## Cs3Rb2CuSb2 (R-3m), neutral Cs vacancy (next to 4 Cs, 3 Cu, 4 Rb and 3 Sb), 32-atom cell
DFT-PBEsol results
remark: doubtful
net spin magnetic moment per cell: 0.190 μB
highest spin magnetic moment among all atomic sites: 0.029 μB

## intermetallic Sc5IrPt4 (P4/mmm), V(Pt)[0] defect (14-fold site), 40-site supercell
BEEF-vdW results
near-Fermi-level density of states (DOS, window half-width ≈ 0.4 eV): 0.673 states/eV per atom

## Ca2RhNi3Sb4 (calcium rhodium nickel antimonide) (C222)
rev-vdW-DF2 results
near-Fermi-level density of states (DOS, window half-width ≈ 0.4 eV): 0.609 states/eV per atom

## intermetallic VRu3 (Pm-3m)
rMS-RPBEl results
near-Fermi-level density of states (DOS, window half-width ≈ 0.2 eV): 1.137 states/eV per atom
⟨vF⟩: 4.482 10⁵ m/s

## intermetallic Y3Cu2Zn4, thin film exposing the (001) face, ~8 Å thick, indexed on the ordered crystal's axes
HSE12s results
electron work function: 3.56 eV

## Sc2CrH6 (scandium chromium hydride) (Fm-3m), vanadium substitutional on Cr, substitution level 1/4
DFT-HSE06 results
computed E_LUMO − E_HOMO: 0.926 eV
net spin magnetic moment per cell: 1 μB
highest spin magnetic moment among all atomic sites: 0.791 μB

## WTi3Mo2C6 (tungsten titanium molybdenum carbide) (C2/m)
optB88-vdW results
remark: doubtful: it includes the strain energy of another functional's geometry
formation energy: -0.58 eV/atom

## Ti5Si3O (P63/mcm), V(O)[0] defect, 36-site supercell
r2SCAN+rVV10 results
near-Fermi-level density of states (DOS, window half-width ≈ 0.4 eV): 0.530 states/eV per atom

## Mg4Pb4S7Se (C2/m), V(Pb)[0] defect (site 2 of 2), 32-atom supercell, referenced to the pure elements
DFT (LDA) results
remark: doubtful: it includes the strain energy of another functional's geometry
defect formation energy: 2.39 eV

## In5GaSb6 (indium gallium antimonide) (P1), Pb(In) defect (site 2 of 3), substitution level 1/15
optB88-vdW results
remark: doubtful: it includes the strain energy of another functional's geometry
energy of substitution: 0.81 eV

## Ca2Mg3Zn (R-3m), neutral O interstitial, 24-atom cell, from the pure elements
BEEF-vdW results
remark: doubtful: it includes the strain energy of another functional's geometry
defect formation energy: -4.72 eV

## Y6Mg3ZnGa2 (Cm)
SevenNet-l3i5 (machine-learned potential) results
polycrystalline shear wave velocity: 1.996 km s⁻¹
Debye temperature ΘD from the average sound velocity: 229.1 K